## monoclinic In2Cu3Sn2 (No. 12)
PET-OMat-S (machine-learned potential) results
remark: doubtful
lowest optical phonon frequency at Γ (imaginary shown as negative): 31.09 cm^-1

## hexagonal tungsten disilicide, biaxially strained by +1.6% in the (0001) plane
DFT-PBE results
lowest optical phonon frequency at Γ (imaginary shown as negative): 141.2 cm^-1

## Ca3Au3SbPAs (P-6)
MACE-MPA-0 (machine-learned potential) results
lowest optical phonon frequency at Γ (imaginary shown as negative): -40.86 cm^-1

## orthorhombic ordered AlAs0.875P0.125 (No. 25)
PET-OMat-S (machine-learned potential) results
lowest optical phonon frequency at Γ (imaginary shown as negative): 70.21 cm^-1

## indium(I) bromide, freestanding sheet
DFT (LDA) results
lowest optical phonon frequency at Γ (imaginary shown as negative): 30.41 cm^-1

## orthorhombic InTlTe (No. 62), at the lattice parameters of AgTlTe
PET-MAD-S 1.6 (machine-learned potential) results
lowest optical phonon frequency at Γ (imaginary shown as negative): -27.72 cm^-1

## trigonal Ga4TeSe2S (No. 156)
SevenNet-l3i5+D3(BJ) (machine-learned potential) results
lowest optical phonon frequency at Γ (imaginary shown as negative): 15.24 cm^-1

## hexagonal CsSr2AsCl2 (No. 187), [0001], [1-100] shear strain component = +1.5%
MACE-MPA-0 (machine-learned potential) results
lowest optical phonon frequency at Γ (imaginary shown as negative): 23.72 cm^-1

## rhombohedral Co3Ni2Si10 (No. 166)
PET-OMat-S (machine-learned potential) results
lowest optical phonon frequency at Γ (imaginary shown as negative): 64.84 cm^-1

## GeSi3 (P3m1), +2% biaxial strain in the (10-10) plane, other dimensions held
PET-OMat-S (machine-learned potential) results
lowest optical phonon frequency at Γ (imaginary shown as negative): 96.90 cm^-1

## cubic NiPtCu6 (No. 225)
DFT-PBE results
lowest optical phonon frequency at Γ (imaginary shown as negative): 88.66 cm^-1

## Na6SbBi (P-6m2)
PET-MAD-S 1.6 (machine-learned potential) results
lowest optical phonon frequency at Γ (imaginary shown as negative): 35.49 cm^-1

## tetragonal bismuth oxyselenide (No. 139)
PET-OMAD-S (machine-learned potential) results
lowest optical phonon frequency at Γ (imaginary shown as negative): 40.70 cm^-1

## trigonal InB2N2P (No. 156)
DFT-PBEsol results
lowest optical phonon frequency at Γ (imaginary shown as negative): 118.4 cm^-1

## hexagonal niobium phosphide (No. 187)
DFT-PBE results
lowest optical phonon frequency at Γ (imaginary shown as negative): 324.0 cm^-1

## trigonal germanium carbide (No. 156), biaxially strained by -3% in the (0001) plane
MACE-MPA-0 (machine-learned potential) results
lowest optical phonon frequency at Γ (imaginary shown as negative): 87.98 cm^-1